DFT results

With DFT-r2SCAN, we obtain for Ag6Li5Mg2Nb5Sn2 (P4/mmm, #123) a calculated density of 6.77 g/cc, an atomisation energy per atom of 3.50 eV atom⁻¹ and a density of states at the Fermi energy of 0.45 per eV per atom.
Calculations on MnPd7 (P-6m2, #187) with DFT-r2SCAN yield a calculated density of 11.06 g/cc, an energy relative to competing phases of 32 meV per atom and a density of states at the Fermi energy of 1.05 per eV per atom.
With DFT-PBEsol, we obtain for CaO4Pt2 (P42/mmc, #131) a calculated density of 9.04 g/cc, an energy relative to competing phases of 84 meV per atom and a density of states at the Fermi energy of 0.78 per eV per atom.
Calculations on Fe4MnY (F-43m, #216) with DFT-r2SCAN yield a calculated density of 6.79 g/cc, an energy relative to competing phases of 116 meV per atom, an atomisation energy per atom of 4.25 eV atom⁻¹ and a density of states at the Fermi energy of 1.16 per eV per atom.
With r²SCAN+rVV10, we obtain for ordered Sn0.5Ge0.5Te0.5Se0.5 (Pmn21, #31) a calculated density of 5.92 g/cc, an energy relative to competing phases of 31 meV per atom and an atomisation energy per atom of 3.41 eV atom⁻¹.
With DFT-r2SCAN, we obtain for HfP2Ta (P63/mmc, #194) a calculated density of 10.38 g/cc, an energy relative to competing phases of 319 meV per atom, an atomisation energy per atom of 6.19 eV atom⁻¹ and a density of states at the Fermi energy of 0.53 per eV per atom.
In the lab, BeLiP (P4/nmm) shows a density of 1.98 g/cm³ (anti-PbFCl type). Calculations on BeLiP (P4/nmm, #129) with r²SCAN+rVV10 yield a calculated density of 2.01 g/cc, an energy relative to competing phases of -127 meV per atom and an atomisation energy per atom of 3.68 eV atom⁻¹.
With DFT-r2SCAN, we obtain for Au2Bi4O9 (P-421c, #114) a calculated density of 9.85 g/cc, an energy relative to competing phases of 14 meV per atom and an atomisation energy per atom of 3.71 eV atom⁻¹.
Calculations on Te2Y (P4/nmm, #129) with r²SCAN+rVV10 yield a calculated density of 6.59 g/cc, an energy relative to competing phases of 40 meV per atom, an atomisation energy per atom of 4.49 eV atom⁻¹ and a density of states at the Fermi energy of 0.16 per eV per atom.
With DFT-r2SCAN, we obtain for Al5CaLa3O10Si6Th4Zn (R3m, #160) a calculated density of 5.87 g/cc, an energy relative to competing phases of 68 meV per atom, an atomisation energy per atom of 6.05 eV atom⁻¹ and a density of states at the Fermi energy of 0.06 per eV per atom.
Calculations on Be4NiZn (F-43m, #216) with DFT-r2SCAN yield a calculated density of 5.00 g/cc, an energy relative to competing phases of -4 meV per atom, an atomisation energy per atom of 3.78 eV atom⁻¹ and a density of states at the Fermi energy of 0.17 per eV per atom.
Calculations on HfGeSe3 (R3m) with r²SCAN+D4 yield a calculated density of 6.33 g/cc, an energy relative to competing phases of 27 meV per atom and a density of states at the Fermi energy of 0.10 per eV per atom.
Calculations on ordered Hf0.5Zr0.5IrSb (P-4m2, #115) with DFT-r2SCAN yield a calculated density of 11.84 g/cc, an energy relative to competing phases of 0 meV per atom and an atomisation energy per atom of 6.31 eV atom⁻¹.
Calculations on BiO12SmV2W2 (Pc, #7) with r²SCAN+U yield a calculated density of 7.76 g/cc and an energy relative to competing phases of 0 meV per atom.
With DFT-r2SCAN, we obtain for C3N6Y2 (C2/m, #12) a calculated density of 3.53 g/cc, an energy relative to competing phases of -216 meV per atom and an atomisation energy per atom of 6.37 eV atom⁻¹.
With DFT-r2SCAN, we obtain for AlCu4Si (P21/m, #11) a calculated density of 7.12 g/cc, an energy relative to competing phases of 36 meV per atom, an atomisation energy per atom of 4.09 eV atom⁻¹ and a density of states at the Fermi energy of 0.17 per eV per atom.